First-principles data

crystal	space group	functional	shear modulus G [GPa]	Young's modulus [GPa]	Poisson's coefficient ν	density ρ [g cm⁻³]	K [GPa]	elastic anisotropy (universal index)
MnNiZnO₄	P4₁22	r2SCAN+U	74.3	197	0.33	5.69	190	0.39
Nb2MoAu	P4/mmm	DFT (r2SCAN)	55.5	153	0.37	11.5	201	0.15
Ba2Sr2P2O	I4/mmm	r2SCAN+rVV10	32.2	80.0	0.24	4.45	51.8	0.39
Ag₂TiZrGe₄	P4mm	DFT (r2SCAN)	60.1	154	0.28	7.74	114	0.40